Computed values

HSE06-D3(BJ)//r2SCAN+rVV10 predicts that a neutral In atom on Al's site in clean AlN(000-1)-2×2 with Al adatoms (1.00 nm² cell) (remark: r2SCAN+rVV10 missed its lab check) has a segregation energy from the sixth atomic layer to an adatom's place (negative if favourable) of -1.26 eV, a 6th-to-2nd-layer segregation energy, negative when segregation is favoured of -1.31 eV and a fourth-layer segregation energy, referenced to the sixth layer, negative if favourable of -0.04 eV.